DFT results

At the optB88-vdW//r²SCAN+rVV10 level, bis(ethylcyclopentadienyl)ruthenium adsorbed on a full inhibitor layer of 1,3-dimethylimidazol-2-ylidene (bound by IMe + H* → C5H9N2*; 0.7 per nm²) on amorphous SiO<sub>2</sub> surface bearing 4.1 OH groups per nm² (1.45 nm² cell) (remark: not checked against measurements; one patch of a glass that a learned potential made; the slab has a lower form) shows a molecular ΔE<sub>ads</sub> (negative for binding) of -1.20 eV. At the PBEsol on HSE06 geometries level, an oxygen interstitial in ordered Hf<sub>0.5</sub>Zr<sub>0.5</sub>O<sub>2</sub> [No. 7] (polar orthorhombic phase, Hf and Zr in alternate (001) planes, charge +1, spin 1/2, about C1 symmetry) (remark: this charge is never the stable one) shows a spin population summed over all Hf atoms of 0.00 electrons, a spin population summed over all O atoms of 1.00 electrons and a spin population summed over all Zr atoms of 0.00 electrons. At the ωB97M-V//ωB97X-D3(BJ) level, the gas-phase electron-impact dissociative ionization e + BH(OH<sub>2</sub>) → BH⁺ + H<sub>2</sub>O + 2e (remark: not checked against measurements; a structure keeps a stray imaginary mode; the neutral has a lower form) shows a thermochemical onset at 0 K of 10.08 eV. At the ωB97M-V//ωB97X-D3(BJ) level, gaseous WO(NMe2) (name: (dimethylamido)oxotungsten) (remark: the doublet is spin-contaminated, so the true gap may differ much) shows a ΔE<sub>elec</sub> (doublet − quartet) of 0.19 eV.